Calculations on a surface Ir atom (bonded to 9 Ir, and to Cl and Mo of the adsorbate; 0.1 Å above the adsorbate-free surface's top heavy atom) beside intact adsorbed MoOCl4 on bare Ir(111) surface (coverage 0.98 per nm²) with r2SCAN ΔSCF on r2SCAN+rVV10 geometries (remark: its lab check passed, but had no case like this; partly dissociated, with a bond stretched by over 18%; at best metastable, as a reacted form is lower) yield an Ir 4f7/2 binding energy (referenced to the Fermi level, calibrated to one measured line) of 60.59 eV, an Ir 4f7/2 core-level shift with respect to the substrate line of -0.22 eV, an initial-state component of the Ir 4f7/2 binding energy shift with respect to the substrate line of -0.25 eV and a final-state term of ΔEB(Ir 4f7/2) relative to the substrate peak of 0.03 eV.